{"formula": "sodium chloride (NaCl)", "sg": "P63/mmc", "xc": "r2SCAN", "mean electronic relative permittivity": 2.125, "long-wavelength refractive index (mean over directions)": 1.458, "birefringence (extraordinary less ordinary index)": 0.027, "lab value": "NaCl (Fm-3m): refractive index = 1.5 (visible); NaCl (cubic, Fm-3m): electronic permittivity = 2.25"}
{"formula": "In4Ga3P7", "sg": "R3m", "xc": "PBEsol", "remark": "doubtful", "mean electronic relative permittivity": 11.34, "mean lattice thermal conductivity at 300 K [W/(m K)]": 26.42, "lattice thermal conductivity across the c axis at 300 K [W/(m K)]": 28.86, "lattice thermal conductivity along the c axis at 300 K [W/(m K)]": 21.53, "mean lattice thermal conductivity at 300 K with a single isotope of each element [W/(m K)]": 26.89, "long-wavelength refractive index (mean over directions)": 3.368}
{"formula": "strontium magnesium oxide (SrMgO2)", "sg": "P4/nmm", "case": "on the lattice of BaMgO2", "xc": "PBEsol", "mean electronic relative permittivity": 3.717, "long-wavelength refractive index (mean over directions)": 1.928, "birefringence (extraordinary less ordinary index)": 0.064, "lowest optical phonon at the zone centre (negative if imaginary) [cm⁻¹]": 11.60}
{"formula": "SrPb3Se4", "sg": "Cmmm", "xc": "PBEsol", "remark": "doubtful", "mean electronic relative permittivity": 14.49, "long-wavelength refractive index (mean over directions)": 3.807}